DFT results

elementary step CH$_{2}$NH$_{2}$* → CH$_{2}$NH* + H* at the Al/Ni-terminated (110) surface of NiAl by optB88-vdW//rev-vdW-DF2 (remark: the same calculation in rev-vdW-DF2 missed its lab check) → barrier height from the adsorbed reactant to the transition state 1.06 eV
N$_{2}$H$_{4}$* → 2 NH$_{2}$* on O-precovered Mo(110) (8.0 O/nm²), 1.12 nm² of surface per periodic cell by rev-vdW-DF2 (remark: this method missed its lab check on clean surfaces' barriers) → barrier height from the adsorbed reactant to the transition state 0.56 eV, reverse reaction barrier with respect to separately adsorbed products 2.77 eV, coverage-induced shift of the transition-state energy from its clean-surface value, both relative to the gas phase 0.26 eV
Al(CH$_{3}$)$_{3}$Cl* dissociation to Al(CH$_{3}$)$_{3}$* + Cl* at the (211) surface of rhodium by optB88-vdW//rev-vdW-DF2 (remark: the same calculation in rev-vdW-DF2 missed its lab check; a pose with a barely broken bond is lower; the saddle is mainly another motion than the bond's breaking; further bonds break past the saddle) → barrier height from the adsorbed reactant to the transition state 0.18 eV
the reaction SiH2I2* → SiHI2* + H* on Si-terminated tetragonal MoSi2(112) precovered with 16.9 Si per nm², 1.24 nm² cell by RPBE//rev-vdW-DF2 (remark: the surface itself rearranges; the layer rearranges into a lower form than its reference; the layer has a lower arrangement that the search missed; counts from the reactant's rearranged layer; a lower path, on which other bonds change too, may exist; the reactant is unbound in this method, so this means little) → barrier height from the adsorbed reactant to the transition state 0.40 eV